Calculated properties

formula  symmetry  theory  formation energy [eV/atom]
ZnV2O6  Amm2  PBEsol  -2.11